Relaxed structures from a DFT study of a free-standing (111) film of 5 cation layers cut from non-polar orthorhombic (Pbcn) ZrO2; indexed on a 5.0 × 5.6 × 5.2 Å cell, with 2 × (O replaced by NH) on each face per 48 Å² cell

They can include metastable forms, forms that only their symmetry keeps from distorting, and reference structures, such as a clean host or a free molecule. Many lattices were held, and may come from another functional. Learned potentials proposed many of the starting structures, and made any amorphous part.

A film (4 H, 4 N, 36 O and 20 Zr atoms), relaxed in r2SCAN+rVV10:
64
Lattice="7.2216 0 0 -3.5017 6.6749 0 0 0 30.5" pbc="T T F"
H -0.118 0.681 6.983
H 5.778 1.587 7.221
N 6.579 1.181 7.697
O 2.153 1.18 8.274
O 0.838 5.578 8.281
N 4.218 5.214 8.657
Zr -1.04 5.976 8.943
Zr 0.729 2.373 9.074
O -0.905 3.636 9.215
Zr 2.469 6.208 9.2
Zr 4.322 3.289 9.441
O 2.266 3.518 9.883
O 4.594 1.233 9.96
O 0.242 0.993 10.383
O -0.815 6.01 10.966
O 2.114 5.846 11.274
O 4.403 3.695 11.445
Zr 4.184 0.68 11.881
O 0.401 3.349 12.015
Zr 2.363 3.987 12.024
O 2.504 1.807 12.323
Zr 0.51 1.177 12.396
Zr -1.183 4.57 12.415
O 5.746 1.483 12.946
O -2.715 5.97 13.109
O 0.24 5.855 13.375
O 2.654 4.092 14.045
O -1.613 3.947 14.356
O 0.632 1.758 14.509
O 3.884 1.448 15.098
Zr 5.867 2.053 15.095
Zr 4.103 5.404 15.072
Zr 2.248 2.606 15.428
Zr 0.483 5.956 15.405
O 2.467 6.562 15.402
O -1.504 6.253 15.991
O 0.742 4.063 16.145
O 3.696 3.918 16.455
O -1.111 2.154 17.125
O 1.844 2.041 17.392
O 0.603 6.528 17.554
Zr 2.119 0.159 18.104
Zr 0.312 3.441 18.085
O 3.846 6.203 18.176
Zr 3.986 4.023 18.476
O -1.273 4.661 18.482
Zr 5.668 0.655 18.618
O 1.947 4.316 19.056
O 4.237 2.165 19.227
O -0.055 2 19.534
O 2.389 0.34 20.117
O 5.259 0.103 20.54
O 4.084 4.496 20.616
Zr 2.029 4.722 21.059
Zr 3.884 1.801 21.301
O 0.035 4.374 21.285
Zr -1.601 5.638 21.428
Zr 0.172 2.037 21.557
N 2.135 2.797 21.843
O 0.478 0.157 22.227
O 5.514 2.434 22.219
N 3.274 0.154 22.804
H 0.573 6.423 23.283
H 2.75 0.656 23.517

A film (4 H, 4 N, 36 O and 20 Zr atoms), relaxed in r2SCAN+rVV10:
64
Lattice="7.2216 0 0 -3.5017 6.6749 0 0 0 31" pbc="T T F"
H 5.033 2.817 6.983
H 3.588 2.043 7.21
N 4.322 2.574 7.661
O 0.745 5.794 8.868
O 1.97 1.459 9.009
O 4.241 5.437 9.223
Zr -1.095 6.242 9.531
Zr 4.239 3.141 9.627
O -0.999 3.701 9.573
Zr 0.715 2.757 9.993
Zr 2.394 6.05 9.965
N 2.361 3.917 10.336
O 4.505 1.213 10.551
O 0.105 0.982 10.866
O -0.86 6.034 11.515
O 4.439 3.617 12.007
O 2.14 5.951 12.016
O 0.419 3.335 12.2
Zr 4.133 0.757 12.5
Zr 2.494 3.991 12.514
O 2.41 1.82 12.828
Zr 0.434 1.091 12.87
Zr -1.187 4.496 12.899
O 5.751 1.583 13.465
O -2.728 5.916 13.61
O 0.209 5.838 13.89
O 2.641 4.076 14.586
O -1.572 3.954 14.873
O 0.618 1.765 14.98
O 3.89 1.429 15.539
Zr 5.871 2.056 15.622
Zr 4.107 5.374 15.587
Zr 2.242 2.568 15.921
Zr 0.49 5.921 15.9
O 2.475 6.554 15.892
O -1.496 6.26 16.485
O 0.749 4.034 16.665
O 3.74 3.865 16.953
O -1.095 2.127 17.647
O 1.869 2.023 17.9
O 0.617 6.515 18.049
Zr 2.132 0.134 18.601
Zr 0.334 3.413 18.605
O 3.861 6.167 18.662
Zr 4.009 3.983 18.976
O -1.254 4.636 18.987
Zr 5.685 0.619 19.125
O 1.974 4.295 19.56
O 4.264 2.134 19.74
O -0.025 1.956 20.04
O 2.413 0.314 20.616
O 5.281 0.07 21.049
O 4.109 4.461 21.118
Zr 2.059 4.692 21.567
Zr 3.911 1.769 21.811
O 0.062 4.336 21.768
Zr -1.57 5.602 21.918
Zr 0.202 1.999 22.062
N 2.162 2.766 22.354
O 0.507 0.117 22.727
O 5.545 2.399 22.725
N 3.301 0.113 23.303
H 0.599 6.385 23.783
H 2.769 0.606 24.017
